Computed values

Within GAM, a N-for-O substitution (N_{O}) (site 1 of 4) in NiMgP2O7 (C2) (sublattice concentration 1/21) is found to have a substitution energy E_sub of 4.14 eV.
Within r²SCAN+SOC, Mo3Ti4(010) surface (Cm) (slab thickness = 7.9 Å) is found to have an average DOS within approximately ±0.2 eV of the Fermi level of 1.122 states/eV per atom.
The (010) surface of SrAu2SnSe4 (I222) (11.8 Å film) was studied in DFT-LDA (remark: doubtful: it includes the strain energy of another functional's geometry), where its surface energy γ equals 0.42 J/m2.
Within r²SCAN, a vanadium-for-Nb substitution in InCuRhNb (F-43m) (sublattice concentration 1/8) is found to have a substitution energy E_sub of 0.58 eV.
Within DFT-LDA, a neutral Se vacancy (site 2 of 2) in Mo3VS6Se2 (Cm) (24-atom cell, from the pure elements) (remark: doubtful: it includes the strain energy of another functional's geometry) is found to have a defect formation enthalpy ΔHf of 3.12 eV.
Within DFT-LDA, GaCr2C(11-20) surface (R-3m) (slab thickness = 8.5 Å) is found to have an average DOS within approximately ±0.2 eV of the Fermi level of 1.036 states/eV per atom, a spin polarization near EF of 18.74 % and a largest atomic spin magnetic moment of 2.127 Bohr magnetons.
Within r²SCAN+D3(BJ), Mo4Se6TeS (P1) is found to have an average DOS within approximately ±0.4 eV of the Fermi level of 0.252 states/eV per atom and an E_mix (ref. Mo2Se3Te and Mo2Se3S, both P-1) of 1.875 meV per atom.
An Y-for-Zr substitution (Y_{Zr}) in Ga3ZnZr2 (R-3m) (sublattice concentration 1/8) was studied in r²SCAN, where its average DOS within approximately ±0.4 eV of the Fermi level equals 0.446 states/eV per atom.
Within r²SCAN+D3(BJ), the (101) surface of CsCuF3 (P4/mbm) (6.7 Å film) is found to have a largest atomic spin magnetic moment of 0.769 Bohr magnetons.
Fe2P(100) surface (Pnma) (slab thickness = 11.0 Å) was studied in rMS-RPBEl, where its E_vac − EF equals 3.72 eV.
Within HSE, a Cd-for-Ga substitution (Cd_{Ga}) (site 2 of 3) in Ga4InAgTe8 (C2) (dopant: Cd, 25%) is found to have a computed largest energy gap near the Fermi level of 0.565 eV and a computed gap between the highest occupied and lowest unoccupied levels of 0.000 eV.
AlAgY (P-6m2) was studied in r²SCAN, where its formation energy from the elements equals -0.46 eV atom⁻¹.
A neutral Hf-site vacancy (V_{Hf}) in AlNbHf2 (P4/mmm) (vs. pure elements, 32 atoms/cell) was studied in PET-MAD-S 1.6 (machine-learned potential), where its defect formation enthalpy ΔHf equals 3.03 eV.
A neutral Hg-site vacancy (V_{Hg}) in a sheet of HgI2 (cell size N_atoms = 24) was studied in HISS (remark: doubtful), where its EA equals 4.48 eV.
Within MGGAC, NbTaTi(100) surface (I4mm) (slab thickness = 6.5 Å) (remark: doubtful: the cells may differ in a second way, such as a distortion that only some of them made, so their differences needn't come from the stated change) is found to have an E_vac − EF of 3.77 eV.
A neutral W-site vacancy (V_{W}) (site 3 of 3) in W7Ta (R-3m) (32-atom supercell, W-rich conditions) was studied in TM (remark: doubtful: it includes the strain energy of another functional's geometry), where its defect formation enthalpy ΔHf equals 4.73 eV.
A Cl-for-P substitution (Cl_{P}) in wurtzite BP (sublattice concentration 1/36) was studied in SevenNet-l3i5 (machine-learned potential), where its substitution energy E_sub equals 2.48 eV.
Rb3NaW2O8 (P-3m1) was studied in HSE, where its computed largest energy gap near the Fermi level equals 6.393 eV and its computed gap between the highest occupied and lowest unoccupied levels equals 6.393 eV.
A Ni-for-Li substitution (Ni_{Li}) (site 2 of 2) in SnCoLi2S4 (Pc) (sublattice concentration 1/8) was studied in GGA-PBEsol (remark: doubtful: the moment doesn't fit the electron count, so bands are partly filled on this k-mesh), where its M_tot per cell equals 12.9 Bohr magnetons and its largest atomic spin magnetic moment equals 2.106 Bohr magnetons.
Within HSE, Pb substituting for Tl in CsHgTlCl6 (P312) (1 in 6) is found to have a computed largest energy gap near the Fermi level of 1.506 eV, a computed gap between the highest occupied and lowest unoccupied levels of 0.957 eV, a M_tot per cell of 1 Bohr magnetons and a largest atomic spin magnetic moment of 0.243 Bohr magnetons.
Within DFT-LDA, a Sb-for-Pt substitution (Sb_{Pt}) in a sheet of PtSnHfS6 (sublattice concentration 1/4) (remark: doubtful: it includes the strain energy of another functional's geometry) is found to have a substitution energy E_sub of 0.82 eV.
Within r²SCAN, PtRh4Ti5(110) surface (P4/mmm) (slab thickness = 8.2 Å) is found to have a surface energy γ of 2.06 J/m2.
InGeTe3 (R-3) was studied in rVV10, where its formation energy from the elements equals -0.16 eV atom⁻¹.
Within HSE, a (11-20) surface slab of SnAlBaH (approximately 11 Å thick, indexed in the ordered unit cell, with I on the outermost H sites) is found to have a computed band-gap energy of 0.80 eV.